DFT results

- SrZn2Sn2 (space group C2/m): DFT (r2SCAN) E_form -0.39 eV atom⁻¹
- PuOF (space group P4/nmm, #129): DFT (r2SCAN) B0 122 GPa
- Ag3SiF8 (space group C222, #21): DFT (r2SCAN) net magnetic moment μ 0.08 μB per atom
- Mg2ZnF6 (space group P-3m1, #164): r2SCAN + spin-orbit coupling valence-band spin splitting 0.00 meV, linear-in-k valence-band spin-splitting parameter 0.00 eV Å, conduction-band spin splitting 0.00 meV, coefficient α of the linear-in-k spin splitting in the conduction band 0.00 eV Å